{"formula": "baddeleyite-type NbNO", "sg": "P21/c", "xc": "r2SCAN", "mean distance from Nb to its 7 nearest neighbours [Å]": 2.096}